Relaxed structures from a DFT study of the etch step (*N)2SiF2 + HF(g) + NH3(g) → (*N)SiF3 + *NH + NH3(g) (HF breaking the Si-N back bond, with NH3 as the proton's relay; once the site has reacted with 1 HF) on β-Si3N4(10-10) with 4.5 NH2 and 4.5 NH per nm²

They can include metastable forms and reference structures, such as a clean host or a free molecule. Learned potentials proposed many of the starting structures, and made any amorphous part.

A slab (F3H33N54Si36), relaxed in r2SCAN+rVV10 with the first 48 atoms held:
126
Lattice="11.5584 0 0 -1.5723 11.451 0 0 0 25" pbc="T T F"
H 10.96 0.42 6
H 8.77 2.33 6
H 6.58 4.23 6
H 4.39 6.14 6
H 2.2 8.05 6
H 0.01 9.96 6
H 4.84 0.96 7.16
H 2.65 2.87 7.16
H 0.46 4.78 7.16
H 9.83 6.69 7.16
H 7.64 8.6 7.16
H 5.45 10.5 7.16
Si 10.87 0.32 7.48
Si 8.68 2.23 7.48
Si 6.49 4.13 7.48
Si 4.31 6.04 7.48
Si 2.12 7.95 7.48
Si -0.07 9.86 7.48
N 5.23 0.48 7.96
N 9.25 0.66 7.98
N 3.04 2.39 7.96
N 7.06 2.57 7.98
N 0.86 4.29 7.96
N 4.87 4.48 7.98
N 10.23 6.2 7.96
N 2.68 6.39 7.98
N 8.04 8.11 7.96
N 0.49 8.3 7.98
N 5.85 10.02 7.96
N 9.86 10.21 7.98
N 0.35 1.51 8.18
N 9.72 3.42 8.18
N 7.54 5.33 8.18
N 5.35 7.24 8.18
N 3.16 9.15 8.18
N 0.97 11.05 8.18
Si 2 1.19 8.63
Si -0.19 3.1 8.63
Si 9.18 5 8.63
Si 6.99 6.91 8.63
Si 4.8 8.82 8.63
Si 2.61 10.73 8.63
Si 6.14 1.52 9
Si 3.95 3.42 9
Si 1.76 5.33 9
Si -0.43 7.24 9
Si 8.94 9.15 9
Si 6.75 11.06 9
N 7.258 0.608 9.947
N 5.07 2.515 9.941
N 2.886 4.416 9.936
N 0.682 6.305 9.937
N 10.039 8.228 9.937
N 7.866 10.145 9.951
N 2.138 1.287 10.373
N -0.09 3.166 10.358
N 9.292 5.091 10.362
N 7.094 6.995 10.368
N 4.905 8.895 10.368
N 2.737 10.816 10.369
Si 3.279 0.405 11.323
Si 1.061 2.283 11.324
Si 10.42 4.177 11.317
Si 8.229 6.085 11.319
Si 6.044 7.998 11.333
Si 3.896 9.931 11.316
H 0.827 8.689 11.563
Si 7.417 0.774 11.668
Si 5.223 2.688 11.66
Si 3.013 4.576 11.656
Si 0.802 6.426 11.663
Si 10.16 8.361 11.659
Si 8.022 10.3 11.674
N 0.242 8.009 12.047
N 6.853 2.35 12.129
N 4.659 4.264 12.11
N 2.46 6.163 12.116
N 9.676 9.964 12.127
N 9.046 0.425 12.161
N 4.2 1.471 12.313
N 1.967 3.379 12.274
N -0.236 5.246 12.317
N 9.129 7.167 12.306
N 6.969 9.089 12.288
N 4.795 11.022 12.283
N 0.194 1.236 12.408
N 9.539 3.151 12.393
N 7.347 5.072 12.415
N 5.141 7 12.44
N 3.042 8.97 12.521
N 0.871 10.832 12.485
Si 10.118 1.587 12.881
Si 7.918 3.494 12.877
Si 5.71 5.408 12.872
Si 3.487 7.322 12.884
Si -0.811 11.111 12.882
H 4.643 0.988 13.086
H 1.542 3.569 13.184
H 9.38 6.797 13.212
H 7.162 8.762 13.225
H 5.018 10.667 13.202
H -0.05 4.892 13.254
Si 1.896 9.846 13.453
H 2.94 2.036 14.089
F 1.111 8.96 14.512
F 2.705 10.811 14.455
N 10.102 1.379 14.594
N 7.845 3.224 14.578
N 5.617 5.132 14.58
N 3.29 7.015 14.57
N -0.834 11.03 14.614
F 0.645 3.652 14.768
H 4.718 5.439 14.943
H 2.359 6.752 14.864
H 1.946 1.055 15
H 9.173 1.491 14.984
N 2.415 1.982 14.969
H 10.706 2.085 15.019
H 1.584 2.805 14.953
H 6.948 3.482 14.976
H -0.609 10.134 15.024
H 9.837 11.384 14.978
H 8.585 3.666 15.109
H 6.338 5.619 15.102
H 3.677 7.673 15.234
H 3.059 2.072 15.745

A slab (F2H29N53Si36), relaxed in r2SCAN+rVV10 with the first 48 atoms held:
120
Lattice="11.5584 0 0 -1.5723 11.451 0 0 0 25" pbc="T T F"
H 10.96 0.42 6
H 8.77 2.33 6
H 6.58 4.23 6
H 4.39 6.14 6
H 2.2 8.05 6
H 0.01 9.96 6
H 4.84 0.96 7.16
H 2.65 2.87 7.16
H 0.46 4.78 7.16
H 9.83 6.69 7.16
H 7.64 8.6 7.16
H 5.45 10.5 7.16
Si 10.87 0.32 7.48
Si 8.68 2.23 7.48
Si 6.49 4.13 7.48
Si 4.31 6.04 7.48
Si 2.12 7.95 7.48
Si -0.07 9.86 7.48
N 5.23 0.48 7.96
N 9.25 0.66 7.98
N 3.04 2.39 7.96
N 7.06 2.57 7.98
N 0.86 4.29 7.96
N 4.87 4.48 7.98
N 10.23 6.2 7.96
N 2.68 6.39 7.98
N 8.04 8.11 7.96
N 0.49 8.3 7.98
N 5.85 10.02 7.96
N 9.86 10.21 7.98
N 0.35 1.51 8.18
N 9.72 3.42 8.18
N 7.54 5.33 8.18
N 5.35 7.24 8.18
N 3.16 9.15 8.18
N 0.97 11.05 8.18
Si 2 1.19 8.63
Si -0.19 3.1 8.63
Si 9.18 5 8.63
Si 6.99 6.91 8.63
Si 4.8 8.82 8.63
Si 2.61 10.73 8.63
Si 6.14 1.52 9
Si 3.95 3.42 9
Si 1.76 5.33 9
Si -0.43 7.24 9
Si 8.94 9.15 9
Si 6.75 11.06 9
N 7.256 0.606 9.942
N 5.068 2.513 9.944
N 2.88 4.417 9.944
N 0.688 6.313 9.93
N 10.04 8.227 9.935
N 7.866 10.144 9.946
N 2.114 1.256 10.369
N -0.064 3.178 10.369
N 9.303 5.094 10.367
N 7.102 6.999 10.368
N 4.912 8.903 10.367
N 2.734 10.816 10.365
Si 3.276 0.399 11.322
Si 1.066 2.272 11.333
Si 10.435 4.186 11.322
Si 8.242 6.098 11.321
Si 6.059 8.014 11.333
Si 3.908 9.947 11.315
Si 0.82 6.456 11.648
H 0.842 8.724 11.582
Si 7.424 0.784 11.659
Si 5.228 2.689 11.663
Si 3.028 4.584 11.662
Si 10.171 8.383 11.656
Si 8.037 10.313 11.665
N 0.254 8.03 12.041
N 9.061 0.448 12.123
N 6.87 2.366 12.115
N 4.668 4.27 12.129
N 2.474 6.18 12.106
N 9.695 9.989 12.109
N 4.183 1.49 12.278
N 1.976 3.378 12.294
N -0.216 5.27 12.312
N 9.15 7.178 12.3
N 6.992 9.101 12.279
N 4.811 11.035 12.268
N 0.209 1.245 12.441
N 9.566 3.167 12.422
N 7.364 5.086 12.425
N 5.159 7.011 12.44
N 3.056 8.985 12.519
N 0.887 10.847 12.515
Si 10.126 1.581 12.881
Si 7.929 3.502 12.876
Si 5.725 5.421 12.881
Si 3.506 7.338 12.876
Si -0.796 11.115 12.925
H 2.234 3.006 13.199
H 0.125 4.826 13.153
H 9.372 6.834 13.222
H 7.113 8.834 13.246
H 4.274 1.251 13.257
H 4.857 10.828 13.255
Si 1.934 9.875 13.468
F 1.169 8.967 14.526
F 2.767 10.824 14.456
N 10.046 1.295 14.579
N 7.836 3.205 14.575
N 5.637 5.142 14.585
N 3.327 7.029 14.569
N -0.846 10.985 14.633
H 2.371 6.943 14.885
H 9.137 1.519 14.97
H 6.919 3.424 14.953
H 4.732 5.415 14.959
H 9.801 11.176 15.031
H 10.764 1.757 15.122
H 8.531 3.692 15.127
H 6.351 5.624 15.117
H -0.435 10.164 15.052
H 3.815 7.653 15.2

A slab (F3H33N54Si36), relaxed in r2SCAN+rVV10 with the first 48 atoms held:
126
Lattice="11.5584 0 0 -1.5723 11.451 0 0 0 25" pbc="T T F"
H 10.96 0.42 6
H 8.77 2.33 6
H 6.58 4.23 6
H 4.39 6.14 6
H 2.2 8.05 6
H 0.01 9.96 6
H 4.84 0.96 7.16
H 2.65 2.87 7.16
H 0.46 4.78 7.16
H 9.83 6.69 7.16
H 7.64 8.6 7.16
H 5.45 10.5 7.16
Si 10.87 0.32 7.48
Si 8.68 2.23 7.48
Si 6.49 4.13 7.48
Si 4.31 6.04 7.48
Si 2.12 7.95 7.48
Si -0.07 9.86 7.48
N 5.23 0.48 7.96
N 9.25 0.66 7.98
N 3.04 2.39 7.96
N 7.06 2.57 7.98
N 0.86 4.29 7.96
N 4.87 4.48 7.98
N 10.23 6.2 7.96
N 2.68 6.39 7.98
N 8.04 8.11 7.96
N 0.49 8.3 7.98
N 5.85 10.02 7.96
N 9.86 10.21 7.98
N 0.35 1.51 8.18
N 9.72 3.42 8.18
N 7.54 5.33 8.18
N 5.35 7.24 8.18
N 3.16 9.15 8.18
N 0.97 11.05 8.18
Si 2 1.19 8.63
Si -0.19 3.1 8.63
Si 9.18 5 8.63
Si 6.99 6.91 8.63
Si 4.8 8.82 8.63
Si 2.61 10.73 8.63
Si 6.14 1.52 9
Si 3.95 3.42 9
Si 1.76 5.33 9
Si -0.43 7.24 9
Si 8.94 9.15 9
Si 6.75 11.06 9
N 7.259 0.607 9.945
N 5.071 2.517 9.941
N 2.89 4.418 9.94
N 0.681 6.303 9.938
N 10.039 8.227 9.938
N 7.866 10.146 9.954
N 2.135 1.29 10.373
N -0.092 3.167 10.358
N 9.291 5.094 10.36
N 7.088 6.991 10.368
N 4.903 8.899 10.366
N 2.737 10.822 10.368
Si 3.274 0.407 11.322
Si 1.06 2.288 11.323
Si 10.416 4.179 11.315
Si 8.223 6.08 11.32
Si 6.034 7.992 11.331
Si 3.887 9.927 11.313
H 0.826 8.68 11.558
Si 7.412 0.759 11.662
Si 5.216 2.692 11.662
Si 3.024 4.576 11.666
Si 0.799 6.419 11.665
Si 10.158 8.356 11.661
Si 8.017 10.288 11.679
N 0.239 8.005 12.046
N 6.844 2.326 12.126
N 4.672 4.266 12.131
N 2.452 6.157 12.124
N 9.671 9.958 12.133
N 9.037 0.414 12.174
N 4.197 1.469 12.316
N 1.971 3.376 12.276
N -0.239 5.239 12.317
N 9.122 7.166 12.3
N 6.958 9.083 12.293
N 4.789 11.012 12.289
N 0.184 1.237 12.402
N 9.525 3.15 12.384
N 7.346 5.061 12.411
N 5.12 7.001 12.422
N 3.026 8.969 12.51
N 0.863 10.833 12.479
Si 7.894 3.486 12.849
Si 10.109 1.59 12.871
Si 5.716 5.44 12.915
Si 3.476 7.323 12.883
Si -0.817 11.112 12.877
H 4.665 0.963 13.059
H 1.535 3.572 13.179
H 9.284 6.858 13.248
H 7.164 8.731 13.219
H 5.079 10.601 13.165
H -0.066 4.891 13.259
Si 1.885 9.843 13.448
H 2.927 2.038 14.082
N 7.667 3.252 14.546
F 1.093 8.965 14.507
F 2.695 10.806 14.452
N 10.112 1.396 14.589
N 5.711 5.425 14.619
N 3.276 7.047 14.57
N -0.833 11.035 14.611
F 0.586 3.612 14.753
H 7.246 2.391 14.856
H 1.556 2.775 14.938
H 2.356 6.761 14.872
H 1.938 1.04 14.986
H 9.208 1.355 15.033
N 2.394 1.975 14.959
H 10.666 2.141 15.017
H -0.624 10.134 15.019
H 9.848 11.407 14.977
H 6.192 4.651 15.055
H 4.84 5.682 15.062
H 8.366 3.576 15.198
H 3.666 7.706 15.229
H 3.027 2.079 15.743
